Calculated properties

Task: estimate the r2SCAN+rVV10 result for ZrCl4 (space group P2/c, No. 13).
Answer: minimum optical vibrational frequency 47 1/cm and highest Γ-point phonon frequency including LO–TO splitting 432 1/cm

Q: What does PBEsol, Reuss's bound at 300 K give for Pr3InO (space group Pm-3m, No. 221)?
A: The bulk modulus in the Reuss approximation at 300 K calculated with the PBEsol functional is 76 GPa.

Task: estimate the r2SCAN result for BaSr2TiO5 (space group P4/mmm, No. 123) (remark: without LO-TO splitting).
Answer: highest phonon wavenumber at q = 0 (without LO–TO splitting) 609 1/cm

Q: What does HSE06 give for WOCl4 (space group I4)?
A: The computed smallest direct gap is 2.99 eV.

Q: What does r2SCAN give for K3Cd2In2As4 (space group I-4m2, No. 119)?
A: The magnetic moment per atom is 0.00 μB per atom.

Q: What does r2SCAN give for TlGaS2 (space group I4/mcm, No. 140)?
A: The effective mass of electrons is 0.33 m_0.

Q: What does r2SCAN+rVV10, from the optical spectrum give for SrGa2Al2 (space group I4/mmm, No. 139)?
A: The ħω_p (Drude) is 4.37 eV.

Task: estimate the r2SCAN result for RaNbO3 (space group R-3m).
Answer: mean atomic volume 15.4 Å³ per atom